Computed values

crystal & case & method & remark & result \\
\hline
amorphous InGaZnO4 of low density (5.53 g/cm³) & O atom (bonded to 2 Ga and 1 Zn at 1.82 to 1.96 Å), defect-free, quenched sample 5 & r²SCAN with semicore states & such values missed their lab check; a learned potential made the glass & oxygen-17 quadrupolar coupling C_Q 5.14 MHz \\
Al$_2$O$_3$ (amorphous, bare surface) & reaction [C4H12NSi]* + Hf(NMe2)4 → NMe2* + [C4H12NSi]Hf(NMe2)3* (Hf(NMe2)4 = tetrakis(dimethylamido)hafnium) at a full inhibitor layer of (dimethylamino)trimethylsilane (bound by SiMe3(NMe2) → SiC4H12N* + CH3*; 0.9 per nm²), A = 1.11 nm² per cell & r²SCAN+rVV10 & an unconfirmed saddle; one patch of a glass that a learned potential made & shorter reacting Hf-N distance at the transition state 2.10 Å; reacting Hf-N distance at the transition state (longer of two) 4.30 Å; shorter reacting N-Al distance at the transition state 2.24 Å; reacting N-Al distance at the transition state (longer of two) 3.15 Å \\
reaction CHCHCHCHCC* + O* → CHCCHCHCC* + OH* on the Mo(110) surface & - & harmonic transition-state theory on r²SCAN+rVV10//rev-vdW-DF2 & the same calculation in rev-vdW-DF2 missed its lab check on barriers; a lower path, on which other bonds change too, may exist & 200 °C forward rate constant per site at unit coverages, log10(k/s⁻¹) -4.2; 300 °C forward rate constant per site at unit coverages, log10(k/s⁻¹) -1.1; 400 °C forward rate constant per site at unit coverages, log10(k/s⁻¹) 1.0; log10 of the backward rate constant in site⁻¹ s⁻¹ at 300 °C and unit coverages 0.6 \\
amorphous SiO2 with 4.1 OH per nm² & reaction Mo(CO)6 → Mo(CO)5* + CO at a full inhibitor layer of (dimethylamino)trimethylsilane (bound by SiMe3(NMe2) + H* → SiC3H9* + C2H7N; 2.8 per nm²), less one molecule per cell,, 1.45 nm² cell, gas at 10 Pa & transition-state theory on rev-vdW-DF2//r²SCAN+rVV10 & not checked against measurements; one patch of a glass that a learned potential made; the slab has a lower form; with estimated vibrations & Arrhenius activation energy referenced to the adsorbed state at 250 °C 1.44 eV; decadic logarithm of the rate coefficient in s⁻¹ for reaction out of the adsorbed state at 250 °C -1.1; log k$_b$ (base 10, backward reaction, s⁻¹) at 250 °C 9.9; Arrhenius activation energy for desorption of the gaseous product at 250 °C 0.06 eV; log10 of the rate coefficient for desorption of the gaseous product in s⁻¹ at 250 °C 12.9; log10 of the reactive sticking coefficient at 250 °C -13.8 \\